DFT results

## rhombohedral lanthanum aluminium oxide, Mg_Al–Si_Al center
r2SCAN results
remark: a level of Mg_Al–Si_Al may be missing
binding energy (positive if they attract) (Mg_Al(-1) + Si_Al(+1) → Mg_Al–Si_Al(0)): 0.29 eV

## Ti2MnCo3 in P-3m1
r²SCAN with spin–orbit coupling results
orbital moments (spins along c, Mn): 0.014 μB
orbital moments (spins along a, Mn): 0.014 μB

## CuInGeSe4 in I-4
r²SCAN+rVV10 results
rms displacement at 298 K (Cu, c): 0.125 Å
rms displacement at 298 K (Cu, perpendicular to c): 0.137 Å
rms displacement at 298 K (In, c): 0.117 Å
rms displacement at 298 K (In, perpendicular to c): 0.110 Å
rms displacement at 298 K (Ge, c): 0.094 Å
rms displacement at 298 K (Ge, perpendicular to c): 0.110 Å

## YAu in Cmcm
r2SCAN results
field gradient Vzz (Au): 21.4 ×10²¹ V/m²
field gradient's asymmetry (Au): 0.08
quadrupole coupling size (Au): 283 MHz
highest NQR line (Au): 141 MHz

## film of PbSe(110) on InP(110)
r²SCAN+rVV10 with HSE06 band edges results
remark: this method missed its lab check
conduction offset (film less substrate): -0.82 eV

## film of ZnSe(110) on Bi2O2Te(103)
r²SCAN+rVV10 with HSE06 band edges results
conduction offset (film less substrate): 1.46 eV

## YCo2Zn10 in Fmmm
r²SCAN with spin–orbit coupling results
magnetic anisotropy constant: 0.097 MJ/m³
magnetic anisotropy energy: 0.057 meV per magnetic atom

## Sc4Bi3 in I-43d
r2SCAN results
spin wave stiffness: 1160 meV Å²
exchange stiffness: 8.0 pJ/m

## Sr2Au6Zn3 in R-3c
r2SCAN results
quadrupole coupling size (Au): 255 MHz
highest NQR line (Au): 138 MHz

## Sc2Cr2C3 in C2/m
r²SCAN with spin–orbit coupling results
orbital moments (spins along [−0.84 0 1], Cr): -0.006 μB

## Co4Pt in I4/m
r²SCAN with spin–orbit coupling results
magnetic anisotropy constant: -0.48 MJ/m³
magnetic anisotropy energy: -0.045 meV per magnetic atom

## Na2HgAuBr6 in P1, 197Au Mössbauer spectrum
r²SCAN+rVV10 results
quadrupole splitting (Au): 0.83 mm/s
field gradient Vzz (Au): 7.84 ×10²¹ V/m²
field gradient's asymmetry (Au): 0.05

## glassy Se69Sb21S10
r²SCAN with HSE06's shift results
computed Tauc gap: 1.455 eV
refractive index at 1550 nm: 2.804

## V2Rh3Pt4 in C2/m
r²SCAN with spin–orbit coupling results
orbital moments (spins along [−0.43 0 1], V): 0.011 μB

## AuTe2Cl in Cmcm, holes
HSE06 with spin–orbit coupling results
Seebeck coefficient at 300 K (doping 1e+18 per cm³): 6 μV/K
Seebeck coefficient at 300 K (doping 1e+19 per cm³): 8 μV/K

## LaAgTiO4 in P4/nmm
r²SCAN with spin–orbit coupling results
undoped Seebeck coefficient with scattering by density of states (900 K): -1039 μV/K

## lithium tetrafluoroaurate in C2/c
r2SCAN results
field gradient Vzz (Li): 0.041 ×10²¹ V/m²
field gradient Vzz (Au): -22.3 ×10²¹ V/m²
field gradient's asymmetry (Au): 0.22

## La3IrPt in C2/m
r2SCAN results
field gradient Vzz (Ir): -10.0 ×10²¹ V/m²
field gradient's asymmetry (Ir): 0.81
quadrupole coupling size (Ir): 198 MHz
highest NQR line (Ir): 109 MHz
field gradient Vzz (Pt): 12.4 ×10²¹ V/m²
field gradient's asymmetry (Pt): 0.72

## Ba6PdAg in R-3
r2SCAN results
quadrupole coupling size (Pd): 6.34 MHz
highest NQR line (Pd): 1.90 MHz
field gradient Vzz (Ag): 1.08 ×10²¹ V/m²
field gradient's asymmetry (Ag): 0.00

## AgNiF4 in Cmmm
r2SCAN results
Curie temperature: 193 K
mean field temperature: 251 K
magnon bandwidth: 203 meV
spin wave stiffness: 628 meV Å²
exchange stiffness: 3.3 pJ/m

## Ba2IrInN in P4/mmm
r²SCAN+rVV10 results
field gradient's asymmetry (N): 0.03

## Hf2TiPt in P4/mmm
r2SCAN results
field gradient Vzz (Hf): 3.10 ×10²¹ V/m²
quadrupole coupling size (Hf): 253 MHz
highest NQR line (Hf): 54.2 MHz

## VRuAu in P4/nmm
r2SCAN results
field gradient Vzz (Au): -0.25 ×10²¹ V/m²
field gradient's asymmetry (Au): 0.00
quadrupole coupling size (Au): 3.27 MHz
highest NQR line (Au): 1.64 MHz

## V2IrPd in P4/mmm
r2SCAN results
field gradient Vzz (Ir): 8.10 ×10²¹ V/m²
field gradient's asymmetry (Ir): 0.00

## Pd2IrTe6 in C2/m
r²SCAN+rVV10 results
quadrupole coupling size (Ir): 265 MHz
highest NQR line (Ir): 133 MHz

## TiFe3 in Cmcm
r²SCAN with spin–orbit coupling results
magnetic anisotropy constant: 0.31 MJ/m³
magnetic anisotropy energy: 0.033 meV per magnetic atom
magnetic anisotropy field: 0.62 T
magnetic hardness parameter: 0.49
bound on the energy product: 324 kJ/m³

## MnFe14Si in Cmmm
r2SCAN results
bulk modulus: 158 GPa

## AsTeCl in P3m1
r²SCAN+rVV10 results
rms displacement at 298 K (As, c): 0.130 Å
rms displacement at 298 K (As, perpendicular to c): 0.105 Å
rms displacement at 298 K (Te, c): 0.114 Å
rms displacement at 298 K (Te, perpendicular to c): 0.100 Å
rms displacement at 298 K (Cl, c): 0.124 Å
rms displacement at 298 K (Cl, perpendicular to c): 0.148 Å

## BeCN2 in I-4m2, O on N's site
r²SCAN with HSE06 band edges results
transition level below conduction band (-1/-2): 0.50 eV
transition level below conduction band (-2/-3): 0.01 eV

## Nb3Cr2Ru in P4/mmm
r2SCAN results
shear modulus: 63.9 GPa
Young's modulus: 174 GPa
universal anisotropy index: 1.7

## Cs2MoI4Cl2 in P-1
r²SCAN+U+rVV10 shifted to the HSE06 gap results
onset of direct absorption at 10 per μm: 0.69 eV

## LaRhAuAl2 in P4/nmm, recoil-free γ-ray resonance absorption by gold-197
r2SCAN results
quadrupole splitting (Au): 0.46 mm/s
field gradient Vzz (Au): 4.30 ×10²¹ V/m²
field gradient's asymmetry (Au): 0.00